DFT results

Within PBE+D3(BJ), trigonal NbW2MoS8 [P3m1, no. 156] ((0001) in-plane biaxial strain of -3%) is found to have a density of states within about 0.4 eV of the Fermi energy of 0.197 states/eV per atom, a strain-induced change in total energy of 30.35 meV atom⁻¹ and a mean in-plane stress σ∥ (positive = tensile) of -9.453 GPa.
Within LDA (VWN), monoclinic CoPtNi2Si4 [P21/m, no. 11] ((001) in-plane biaxial strain of +0.8%) is found to have a density of states within about 0.4 eV of the Fermi energy of 0.308 states/eV per atom.
MnAl [Pm-3m] was studied in DFT (PBE) (remark: not the ground state; doubtful), where its density of states within about 0.4 eV of the Fermi energy equals 1.714 states/eV per atom.
Within DFT (PBE), rhombohedral TaAl5 [R-3c, no. 167] (+2.25% [0001] uniaxial strain, lateral dimensions fixed) is found to have a density of states within about 0.4 eV of the Fermi energy of 0.301 states/eV per atom and an axial stress under uniaxial loading (tensile positive) of 5.421 GPa.
tetragonal Pd6GeSi5 [P4mm, no. 99] was studied in DFT (PBEsol), where its density of states within about 0.4 eV of the Fermi energy equals 0.247 states/eV per atom.
cubic In3Te4 [Fd-3m, no. 227] was studied in PBE+D3(BJ), where its density of states within about 0.4 eV of the Fermi energy equals 0.324 states/eV per atom.
orthorhombic TiAl2N3 [Pmmn, no. 59] was studied in DFT (PBE), where its density of states within about 0.4 eV of the Fermi energy equals 0.167 states/eV per atom.
hexagonal Ta2V3Si [P63/mmc, no. 194] was studied in DFT (PBE), where its density of states within about 0.4 eV of the Fermi energy equals 1.031 states/eV per atom.
Within r2SCAN meta-GGA, monoclinic Ti2HfO5 [Cm, no. 8] ((001) in-plane biaxial strain of +2.4%) is found to have a density of states within about 0.4 eV of the Fermi energy of 0.404 states/eV per atom, a strain-induced change in total energy of 14.49 meV atom⁻¹ and a mean in-plane stress σ∥ (positive = tensile) of 7.677 GPa.
Within DFT-LDA, trigonal Hf5ZrN6 [P-3m1, no. 164] is found to have a density of states within about 0.4 eV of the Fermi energy of 0.320 states/eV per atom.
tetragonal Ga12PbSn [P4/mmm, no. 123] (P = 6 GPa) was studied in DFT-LDA (remark: doubtful), where its density of states within about 0.4 eV of the Fermi energy equals 0.492 states/eV per atom.
hexagonal Ta3SnSe6 [P63/mcm, no. 193] was studied in DFT (PBE), where its density of states within about 0.4 eV of the Fermi energy equals 0.305 states/eV per atom.